Computed values

compound	symmetry	case	theory	remark	result
tetragonal Al₃NAs₂	I4̄m2	+4.5% biaxial strain in the (001) plane	PET-MAD-S 1.6+D3(BJ) (machine-learned potential)	-	energy relative to the unstrained cell 29.57 meV/atom; mean in-plane stress, positive in tension 5.721 GPa
orthorhombic B₄P₃Sb	Amm2	-0.75% uniaxial strain along [001]	r2SCAN	-	energy relative to the unstrained cell 0.672 meV/atom; uniaxial stress, positive in tension -2.075 GPa
Mg2Cd3Se5	I-4m2	+1% biaxial strain in the (001) plane, other dimensions held	PET-OMat-S+D3(BJ) (machine-learned potential)	-	energy relative to the unstrained cell 1.785 meV/atom; mean in-plane stress, positive in tension 1.012 GPa
tetragonal aluminum phosphide	P4₂/mnm	-3% biaxial strain in the (100) plane	PET-OMat-S+D3(BJ) (machine-learned potential)	-	energy relative to the unstrained cell 6.221 meV/atom; mean in-plane stress, positive in tension -1.911 GPa
orthorhombic PdNiAuIn	Pmmm	-2% biaxial strain in the (001) plane	SevenNet-0 (machine-learned potential)	doubtful: it relaxed to a cell whose proportions differ from the given one's by over 8%	energy relative to the unstrained cell 6.271 meV/atom; mean in-plane stress, positive in tension -3.338 GPa
trigonal CsKPbF₆	P3m1	-1% biaxial strain in the (0001) plane	r2SCAN	-	energy relative to the unstrained cell 0.534 meV/atom; mean in-plane stress, positive in tension -0.483 GPa
monoclinic B₃PAsSb	Cm	-0.8% uniaxial strain along [100]	PBEsol	-	energy relative to the unstrained cell 0.916 meV/atom; uniaxial stress, positive in tension -2.537 GPa
tetragonal SrTiPt₂Ga	I4̄m2	-1% biaxial strain in the (001) plane	PET-OMAD-S (machine-learned potential)	-	energy relative to the unstrained cell 1.404 meV/atom; mean in-plane stress, positive in tension -1.152 GPa